{"formula": "Si", "sg": "Ia-3", "case": "+1.8% shear strain between [001] and [110]", "xc": "DFT-PBEsol", "E_strain [meV atom⁻¹]": 1.169, "shear component of the stress tensor [GPa]": 1.160}
{"formula": "SnGe2SeTeS", "sg": "Cm, no. 8", "xc": "MACE-MPA-0 (machine-learned potential)", "mean atomic volume [Å^3/atom]": 26.1}
{"formula": "Rb2Ca2AsSb", "sg": "P4mm, no. 99", "xc": "DFT-r2SCAN", "electron band mass [m_0]": 0.26}
{"formula": "NaRhF6", "sg": "R-3, no. 148", "case": "(0001) biaxial strain, ε = -0.8%", "xc": "DFT-r2SCAN", "remark": "without LO-TO splitting", "maximum zone-center phonon frequency (no LO-TO splitting) [1/cm]": 649}
{"formula": "CdP4", "sg": "P21/c", "xc": "HISS", "calculated smallest direct gap [eV]": 1.460, "experiment": "band gap 1.0 eV (monoclinic)"}
{"formula": "Rb2VF4", "sg": "I4/mmm, no. 139", "case": "(001) biaxial strain, ε = -0.5%", "xc": "DFT-r2SCAN", "highest Gamma-point phonon wavenumber of the calculated cell [1/cm]": 519.5, "largest single-site spin moment (m_max) [μB]": 2.404, "E_strain [meV atom⁻¹]": 0.329, "average in-plane normal stress (+ tensile, − compressive) [GPa]": -0.630}
{"formula": "Zr3ScAg4Ga4", "sg": "C2/m, no. 12", "xc": "PET-OMat-S (machine-learned potential)", "transverse elastic wave velocity in the polycrystal [km s⁻¹]": 2.314, "Debye temperature (elastic) [K]": 290.9}
{"formula": "chalcopyrite CuInS2", "sg": "I-42d", "xc": "PET-OMat-S (machine-learned potential)", "average κL at 300 K [W/m·K]": 7.218, "κL (⊥ c, 300 K) [W/m·K]": 7.188, "κph ∥ c at 300 K [W/m·K]": 7.277, "average lattice thermal conductivity of the isotopically pure crystal at 300 K [W/m·K]": 7.241, "experiment": "thermal conductivity 0.037 W/(cm K) (chalcopyrite)"}
{"formula": "TaPt2SSe5", "sg": "P3m1, no. 156", "case": "P = 2 GPa", "xc": "rVV10", "mean atomic volume [Å^3/atom]": 21.2}
{"formula": "ZrZnAg2", "sg": "I-4m2, no. 119", "xc": "r²SCAN+SOC", "ΔHf [eV atom⁻¹]": -0.10}
{"formula": "KFeO6Cl", "sg": "P312", "xc": "r²SCAN+rVV10", "remark": "doubtful", "orientationally averaged effective hole mass (harmonic average) [m_0]": 2.053}
{"formula": "CsCuCdS2", "sg": "Cmme, no. 67", "case": "with the lattice vectors of CsCuCdSe2", "xc": "DFT-PBEsol", "lowest ω_opt(Γ) (< 0 if imaginary) [1/cm]": 13.10, "average high-frequency dielectric constant": 4.875, "directionally averaged long-wavelength refractive index": 2.208}